Formula  Symmetry  System  Functional  Remark  Result
Hf5TiN5  C2/m, monoclinic  (100) surface plane, t_film = 14.1 Å  SCAN+rVV10  -  DOS near EF (about ±0.2 eV) 0.409 states/eV per atom
Ti3PtC2  P63/mmc, hexagonal  N(C) center, 1 out of 16  DFT (PBEsol)  -  DOS near EF (about ±0.4 eV) 0.544 states/eV per atom
Mn3PtNi4  Cmmm, orthorhombic  -  WC  -  net magnetic moment μ 1.60 μ_B/atom
Y4SbP2Bi  P4/mmm, tetragonal  -  HSE06 hybrid DFT  -  DOS near EF (about ±0.4 eV) 0.063 states/eV per atom
NbCoSi  F-43m, cubic  -  HSE06 hybrid DFT  -  calculated band gap 1.63 eV
Mo6PtGa  Pm-3, cubic  -  MS-PBEl  -  DOS near EF (about ±0.4 eV) 0.671 states/eV per atom
Ag4CdGe2S7  Cc, monoclinic  Pb(Ge) center (site 2 of 2), 1 out of 4  r2SCAN+SOC  doubtful: it includes the strain energy of another functional's geometry  energy of substitution 1.05 eV
orthorhombic MgSiN2  Pna21, orthorhombic  Sb(Mg) center, 1 out of 8  HSE06 hybrid DFT  -  energy of substitution 6.86 eV
GaAl3P2Sb2  Amm2, orthorhombic  Pb(Ga) center, 1 out of 4  HSE06 hybrid DFT  doubtful: it includes the strain energy of another functional's geometry  energy of substitution 1.66 eV
CaNi4Sb2  P42/mnm  (100) surface, 11.3 Å film  rMS-RPBEl  -  calculated band gap 0.00 eV
Mg2Si  Pnma  (001) surface, 8.0 Å film  PET-OMAD-S (machine-learned potential)  -  surface energy σ 0.84 J m⁻²
Ti2WB2  P4/mbm, tetragonal  (100) surface plane, t_film = 9.0 Å  TM  doubtful: it includes the strain energy of another functional's geometry  surface energy σ 3.88 J m⁻²
CaPd12Sn3  P4/mmm, tetragonal  -  optB88-vdW  -  DOS near EF (about ±0.4 eV) 0.520 states/eV per atom
BaIrIn2  R3m  -  r2SCAN meta-GGA  -  DOS near EF (about ±0.4 eV) 0.533 states/eV per atom
LaBiO4  I41/a, tetragonal  -  HSE06 hybrid DFT  -  a 5.521 Å; unit-cell edge length c 11.72 Å; calculated density 7.655 g/cm³; avg. NN distance rNN 2.082 Å; avg. distance from Bi to its 4 NNs 2.004 Å
ZrSSe  P3m1, trigonal  N(Se) center (site 5 of 5), 1 out of 15  DFT-LDA  doubtful: it includes the strain energy of another functional's geometry  energy of substitution 0.31 eV